DFT results

Al2 As1 Ga1 P2 (Cm), neutral phosphorus vacancy (next to 3 Al and 1 Ga), 36-atom cell, from the pure elements by DFT-HSE06 (remark: doubtful: it includes the strain energy of another functional's geometry) -> defect formation enthalpy ΔH_f 4.64 eV
Cu4GaTe5 (Cm), neutral Te vacancy (site 3 of 5), 30-atom cell, from the pure elements by DFT (LDA) (remark: doubtful: it includes the strain energy of another functional's geometry) -> defect formation enthalpy ΔH_f 1.69 eV
C4 O3 Zr8 (C2/m), neutral carbon vacancy (site 1 of 3), 30-atom cell, from the pure elements by DFT-r2SCAN -> defect formation enthalpy ΔH_f 3.35 eV
Co12 Hf2 Si7 (P-6), neutral hafnium vacancy (18-fold site), 42-atom cell, from the pure elements by DFT-r2SCAN (remark: doubtful: the cells may be in different spin or electronic states, so their differences needn't come from the stated change) -> defect formation enthalpy ΔH_f 4.07 eV
Ba1 Mn1 O7 P2 (P-1), neutral phosphorus-on-manganese antisite, 44-atom cell, from the pure elements by r2SCAN+rVV10 -> defect formation enthalpy ΔH_f 4.56 eV
Cu5Si2S7 (C2), neutral S interstitial, 28-atom cell, from the pure elements by DFT (LDA) (remark: doubtful: it includes the strain energy of another functional's geometry) -> defect formation enthalpy ΔH_f 1.44 eV
Ba2 Mg1 Pd4 Sb3 (P-4m2), neutral interstitial boron, 30-atom cell, from the pure elements by r2SCAN+SOC (remark: doubtful: it includes the strain energy of another functional's geometry) -> defect formation enthalpy ΔH_f 2.35 eV
silver aluminium oxide (I-42d), neutral interstitial oxygen, 32-atom cell, from the pure elements by TM (remark: doubtful: it includes the strain energy of another functional's geometry) -> defect formation enthalpy ΔH_f 0.89 eV
Ag1 Au4 Cu2 Sn5 (P3m1), neutral gold vacancy (site 4 of 4), 36-atom cell, from the pure elements by r2SCAN+SOC (remark: doubtful: it includes the strain energy of another functional's geometry) -> defect formation enthalpy ΔH_f 0.83 eV
WRh7 (Fm-3m), neutral Rh vacancy (next to 12 Rh), 32-atom cell, Rh-rich by PET-OMAD-S (machine-learned potential) -> defect formation enthalpy ΔH_f 1.83 eV
Al3 Co2 Cu4 Pt1 (P3m1), neutral copper-on-cobalt antisite (11-fold site), 30-atom cell, from the pure elements by DFT-r2SCAN -> defect formation enthalpy ΔH_f -0.52 eV
VSe2H, neutral Se vacancy in a sheet, 48-atom cell, from the pure elements by vdW-DF-cx (remark: doubtful: it includes the strain energy of another functional's geometry) -> defect formation enthalpy ΔH_f 1.86 eV
dimercury sulfate (P2/c), neutral mercury vacancy, 28-atom cell, from the pure elements by TPSS (remark: doubtful: it includes the strain energy of another functional's geometry) -> defect formation enthalpy ΔH_f 1.71 eV
In3 O2 Sr9 (P-3m1), neutral interstitial indium, 28-atom cell, from the pure elements by PET-OMat-S (machine-learned potential) -> defect formation enthalpy ΔH_f 2.06 eV
Al1 F6 Mn1 Tl1 (P312), neutral interstitial thallium, 27-atom cell, from the pure elements by DFT (LDA) (remark: doubtful: it includes the strain energy of another functional's geometry) -> defect formation enthalpy ΔH_f 1.72 eV
Ag1 Pd5 Zn4 (P4/mmm), neutral zinc-on-palladium antisite (13-fold site), 40-atom cell, from the pure elements by PET-OMat-S (machine-learned potential) -> defect formation enthalpy ΔH_f 0.42 eV